{"formula": "ordered PbSe0.75Te0.25", "sg": "Imm2", "case": "(100) face, d_slab = 12.4 Å", "xc": "HISS+SOC", "calculated minimum direct energy gap [eV]": 0.835}
{"formula": "AsLiSSe", "sg": "Cm", "case": "(010) face, d_slab = 13.2 Å", "xc": "TASK", "calculated minimum direct energy gap [eV]": 1.018}
{"formula": "MgHgS2", "sg": "Pna21", "case": "(100) surface, 7.1 Å film", "xc": "HSE", "calculated minimum direct energy gap [eV]": 2.828}
{"formula": "Al3PAs2", "sg": "I-4m2", "case": "(100) surface, 6.0 Å film", "xc": "GW (G0W0 from PBEsol)", "calculated minimum direct energy gap [eV]": 1.653}